Calculated properties

formula; space group; case; theory; remark; result
substitutional Ni at a site 4.6 Å below the Mo(100) surface; -; -; BEEF-vdW on rescaled rev-vdW-DF2 geometries; "the same calculation in rev-vdW-DF2 missed its lab check on pure metals; run without spin, though it may be magnetic"; Ni-for-Mo replacement energy (reference states: ferromagnetic solid for Ni, elemental solid for Mo) 0.88 eV
the aqueous cleavage of the Si-O bond of SiF3-OGa(OH)2(H2O) (a cluster model of a silicate of Ga) by F⁻; -; 3 further explicit waters, etchant at 1 mol/L, associative path; ωB97M-V/C-PCM//B3LYP-D4; "this method missed its lab check; the change with temperature is unreliable; the metal has fewer neighbors than in many solids, so may react far more easily than its film; the metal may hold too few waters; forms with a further bridge, which can be much lower, were left out"; log10 k (Eyring, per bond, k in s⁻¹, 80 °C, 1 M etchant) 7.5
amorphous Ga-Zn oxide (Ga:Zn = 1:5); -; "Zn atom (bonded to 4 O; to 5 O without the defect; 1.86 Å from the defect) at an O vacancy (charge 0; the missing O was bonded to 4 Zn; nearest metals Zn at 1.6 Å, Zn at 1.7 Å, Zn at 1.9 Å, Zn at 2.4 Å and Zn at 3.1 Å)"; LAK on r2SCAN geometries; "such values missed their lab check; a learned potential made the glass"; ⁶⁷Zn C_Q -19.1 MHz
zinc-blende ZnS(110), with one H2S for each top Zn, a third of them split into SH and H; -; recoil ejection of H2S from the surface, center-of-mass impulse on H₂S along the outward normal, with its S atom 0.76 Å below the highest atom and 1 S-Zn bond to the substrate, cell area 1.22 nm², T = 0 K; HSE06 on r2SCAN geometries; not checked against measurements; energy required to fully detach neutral H₂S without re-optimisation of either fragment 0.75 eV
w-AlN; -; complex formed by Zr incorporated on the Al sublattice and Hf incorporated on the Al sublattice, charge +1, spin 1/2, about C1 symmetry, nucleus: Hf with 4 N at 2.03 to 2.08 Å, part of the defect, 3.05 Å from the atom with the most spin; DD-PBE0 on HSE06 geometries; -; net spin within the atom's Voronoi cell 0.258 electrons
β-Ga2O3; C2/m; Pb on Ga's site, charge 0, spin 1/2, on the Ga site with 6 O at a mean 2.00 Å, about Cs symmetry, nucleus: O with 3 Ga at 1.86 to 2.07 Å and 1 Pb at 2.34 Å, 2.34 Å from the atom with the most spin, mean of 2 alike; r2SCAN on HSE06 geometries; this charge is never the stable one; "¹⁷O quadrupolar coupling constant C_Q -2.53 MHz; net spin within the atom's Voronoi cell 0.070 electrons"
non-crystalline Ga-Zn oxide of metal composition Ga:Zn = 5:1; -; Ga atom (bonded to 5 O at 1.88 to 2.06 Å), quenched, defect-free, sample ID 6; DFT (r2SCAN); "such values missed their lab check; a learned potential made the glass"; "⁷¹Ga quadrupole coupling C_Q (eQV_zz/h) -5.3 MHz; electric field gradient asymmetry parameter 0.79"
monolayer-H-terminated 4H-SiC(0001̄), one H per surface C atom, after adsorbing 3.1 HF per nm²; -; reaction HF(g) → HF(surface, split or whole), periodic surface cell, 0.98 nm² in area; r2SCAN+rVV10; "this method missed its lab check on metals; a rebuilt layer, which a real surface needn't reach; on the hexagonally stacked one of this polytype's two terraces"; "average ΔE of reaction over the coverage range from zero to the present coverage -1.34 eV; average reaction energy from 2.0 per nm² to this coverage -2.17 eV"